| formula | system | functional | remark | result |
|---|---|---|---|---|
| the reaction BH* → B* + H* on Mo(110) | - | harmonic transition-state theory on rev-vdW-DF2 | this method missed its lab check on barriers | log10(k$_{1}$/s⁻¹), forward step, T = 200 °C 8.9; log10(k$_{1}$/s⁻¹), forward step, T = 300 °C 9.6; log10(k$_{1}$/s⁻¹), forward step, T = 400 °C 10.1; log10(k$_{rev}$/s⁻¹) at 300 °C, per site at unit coverages 9.5 |
| (CH₃)₂NNH₂* dissociation into N(CH₃)₂* and NH₂* on Rh(111) | - | harmonic transition-state theory on rev-vdW-DF2 | this method missed its lab check on barriers | log10(k$_{1}$/s⁻¹), forward step, T = 200 °C 10.2; log10(k$_{1}$/s⁻¹), forward step, T = 300 °C 10.8; log10(k$_{1}$/s⁻¹), forward step, T = 400 °C 11.2; log10(k$_{rev}$/s⁻¹) at 300 °C, per site at unit coverages 0.7; log10 of the fraction of gas-phase collisions with the surface that lead to reaction at 300 °C 0.0 |
| elementary step SiH$_{2}$OC(CH$_{3}$)(CHC(CH$_{3}$)(O))(ads) → acac(ads) + SiH$_{2}$(ads) on the Ru(0001) surface | acac: acetylacetonate | harmonic transition-state theory on optB88-vdW//rev-vdW-DF2 | the same calculation in rev-vdW-DF2 missed its lab check on barriers | log10(k$_{1}$/s⁻¹), forward step, T = 200 °C 7.8; log10(k$_{1}$/s⁻¹), forward step, T = 300 °C 8.9; log10(k$_{1}$/s⁻¹), forward step, T = 400 °C 9.6; log10(k$_{rev}$/s⁻¹) at 300 °C, per site at unit coverages 8.7 |
| breakup of the adsorbed acetylacetonate complex Al(CH$_{3}$CH(CH$_{2}$)CH$_{3}$)(acac) into the adsorbates Al(acac) and CH$_{3}$CH(CH$_{2}$)CH$_{3}$ on aluminum/rhodium-terminated RhAl(110) | acac: acetylacetonate | harmonic transition-state theory on r²SCAN+rVV10//rev-vdW-DF2 | the same calculation in rev-vdW-DF2 missed its lab check on barriers | log10(k$_{1}$/s⁻¹), forward step, T = 200 °C 4.3; log10(k$_{1}$/s⁻¹), forward step, T = 300 °C 6.1; log10(k$_{1}$/s⁻¹), forward step, T = 400 °C 7.5; log10(k$_{rev}$/s⁻¹) at 300 °C, per site at unit coverages 6.6 |
| the reaction CCO* → C2* + O* on Ir(211) | - | harmonic transition-state theory on r²SCAN+rVV10//rev-vdW-DF2 | the same calculation in rev-vdW-DF2 missed its lab check on barriers | log10(k$_{1}$/s⁻¹), forward step, T = 200 °C -5.3; log10(k$_{1}$/s⁻¹), forward step, T = 300 °C -2.2; log10(k$_{1}$/s⁻¹), forward step, T = 400 °C 0.1; log10(k$_{rev}$/s⁻¹) at 300 °C, per site at unit coverages -6.4 |
| the reaction Si2H6* + I* → SiH3SiH2* + HI* on Si-terminated hexagonal MoSi2(10-11) | - | harmonic transition-state theory on RPBE//rev-vdW-DF2 | the surface itself rearranges | log₁₀(k$_{1}$/s⁻¹), forward step, per site with θ = 1 for each adsorbed reactant, T = 200 °C -4.7; log₁₀(k$_{1}$/s⁻¹), forward step, per site with θ = 1 for each adsorbed reactant, T = 300 °C -1.8; log₁₀(k$_{1}$/s⁻¹), forward step, per site with θ = 1 for each adsorbed reactant, T = 400 °C 0.2 |
| surface step CH$_{3}$C(ads) → CH$_{2}$C(ads) + H(ads) on CsCl-structured RuSi(110) with mixed Ru/Si termination | - | harmonic transition-state theory on r²SCAN+rVV10//rev-vdW-DF2 | the same calculation in rev-vdW-DF2 missed its lab check on barriers | log10(k$_{1}$/s⁻¹), forward step, T = 200 °C 9.2; log10(k$_{1}$/s⁻¹), forward step, T = 300 °C 9.8; log10(k$_{1}$/s⁻¹), forward step, T = 400 °C 10.2; log10(k$_{rev}$/s⁻¹) at 300 °C, per site at unit coverages 9.1 |
| HCl* → Cl* + H* on Co(0001) | - | harmonic transition-state theory on rev-vdW-DF2 | this method missed its lab check on barriers; the path may rise further; only an estimate, as no saddle converged | log10(k$_{1}$/s⁻¹), forward step, T = 200 °C 10.5; log10(k$_{1}$/s⁻¹), forward step, T = 300 °C 10.6; log10(k$_{1}$/s⁻¹), forward step, T = 400 °C 10.8; log10(k$_{rev}$/s⁻¹) at 300 °C, per site at unit coverages -3.4; log10 of the fraction of gas-phase collisions with the surface that lead to reaction at 300 °C -1.3 |
| reaction HCl* → Cl* + H* on Si-terminated C54-TiSi2(111) precovered with 7.3 Cl per nm² | 1.36 nm² cell | harmonic transition-state theory on r²SCAN+rVV10//rev-vdW-DF2 | the same calculation in rev-vdW-DF2 missed its lab check on clean surfaces' barriers; the surface itself rearranges; the layer rearranges into a lower form than its reference; the layer has a lower arrangement that the search missed; counts from the reactant's rearranged layer; the top may be too high, as its layer is in a higher form than the reactant's; may include a further rebuilding of the surface | log10(k$_{1}$/s⁻¹), forward step, T = 200 °C 10.3; log10(k$_{1}$/s⁻¹), forward step, T = 300 °C 10.5; log10(k$_{1}$/s⁻¹), forward step, T = 400 °C 10.6 |